Compound; Space group; Functional; Crystal density [g/cm^3]; Energy relative to competing phases [meV per atom]; Crystal binding energy relative to isolated atoms [eV per atom]; Density of states at the Fermi level [per eV per atom]
Ir6Hf2B; Fm-3m; GGA-PBE; 19.03; -129; 7.85; 0.37